Simulation summary

galena (lead monosulfide), neutral S on the Pb site, 32-atom supercell | DFT-PBEsol (remark: doubtful: the moment doesn't fit the electron count, so bands are partly filled on this k-mesh) | total spin magnetic moment of the cell: 1.72 μ_B | largest on-site spin moment: 0.405 μ_B
rhombohedral ordered In1.5Al0.5O3 (R3, no. 146), neutral In-site vacancy (site 1 of 3), 40-atom supercell | optB88-vdW | total spin magnetic moment of the cell: 3 μ_B | largest on-site spin moment: 0.420 μ_B
platinum disulphide, neutral Pt-site vacancy in a sheet, 36-atom supercell | DFT-PBE | total spin magnetic moment of the cell: 4 μ_B | largest on-site spin moment: 0.338 μ_B
monoclinic ScYO3 (C2/m, no. 12), neutral Sc-site vacancy, 30-atom supercell | DFT-PBE | total spin magnetic moment of the cell: 1 μ_B | largest on-site spin moment: 0.498 μ_B
monoclinic ordered Mg0.75Zn0.25O (C2/m, no. 12), neutral Zn-site vacancy, 32-atom supercell | PBE+D3 | total spin magnetic moment of the cell: 1.961 μ_B | largest on-site spin moment: 0.173 μ_B
trigonal LaGaTe3 (P3m1, no. 156), neutral Te on the Ga site, 35-atom supercell | PBEsol0 | total spin magnetic moment of the cell: 1 μ_B | largest on-site spin moment: 0.299 μ_B
MgO (Pm-3n), neutral H interstitial, 24-atom cell | DFT-PBE (remark: doubtful) | total spin magnetic moment of the cell: 0.156 μ_B | largest on-site spin moment: 0.004 μ_B
sulvanite-type copper tantalum selenide, neutral Ta-site vacancy, 32-atom supercell | DFT-PBE | total spin magnetic moment of the cell: 0.997 μ_B | largest on-site spin moment: 0.114 μ_B
cubic ordered NaBr0.25Cl0.75 (Pm-3m, no. 221), Te atom occupying a Cl lattice site, on 1 of 12 sublattice sites | DFT (LDA) | total spin magnetic moment of the cell: 0.999 μ_B | largest on-site spin moment: 0.397 μ_B
SnSSe, As substituting for Se in a sheet, 14.3% As | DFT-r2SCAN | total spin magnetic moment of the cell: 0.981 μ_B | largest on-site spin moment: 0.171 μ_B
rhombohedral ordered In0.25Ga0.25Al0.5P (R3m, no. 160), neutral Ga on the P site (next to 3 Al and 1 Ga), 32-atom supercell | DFT-PBEsol (remark: doubtful) | total spin magnetic moment of the cell: 0.148 μ_B | largest on-site spin moment: 0.023 μ_B
calcite lutetium orthoborate (R-3c, no. 167), Cl atom occupying an O lattice site, with 5.56% chlorine | DFT-PBEsol | total spin magnetic moment of the cell: 1 μ_B
monoclinic ordered In0.4Ga0.2Al0.4P (Cm, no. 8), neutral P-site vacancy (site 1 of 5), 30-atom supercell | r2SCAN+rVV10 (remark: doubtful: the moment doesn't fit the electron count, so bands are partly filled on this k-mesh) | total spin magnetic moment of the cell: 0.628 μ_B | largest on-site spin moment: 0.048 μ_B
tetragonal lead(II) titanate (P4mm, no. 99), Bi atom occupying a Pb lattice site, on 1 of 6 sublattice sites | DFT-PBEsol (remark: doubtful) | total spin magnetic moment of the cell: 0.332 μ_B | largest on-site spin moment: 0.061 μ_B
rhombohedral ordered Cd0.5Zn0.5S (R3m, no. 160), neutral Cd-site vacancy, 28-atom supercell | MS2 (remark: doubtful: the moment doesn't fit the electron count, so bands are partly filled on this k-mesh) | total spin magnetic moment of the cell: 1.826 μ_B | largest on-site spin moment: 0.218 μ_B
2H-moly disulfide, As atom occupying a S lattice site, 25% As-doped, under +2% (0001) epitaxial strain | PBE0 (remark: doubtful) | total spin magnetic moment of the cell: 0.120 μ_B | largest on-site spin moment: 0.077 μ_B